DFT results

- Ca1 F4 Mg1 (P4/nbm, No. 125): DFT (r2SCAN) mean Bader charge (Ca) 1.70 e, mean Bader charge (Mg) 1.80 e, mean Bader charge (F) -0.87 e
- Ag1 Pd1 Te1 (P4/nmm, No. 129): DFT (r2SCAN) mean Bader charge (Ag) 0.18 e, mean Bader charge (Pd) -0.14 e, mean Bader charge (Te) -0.04 e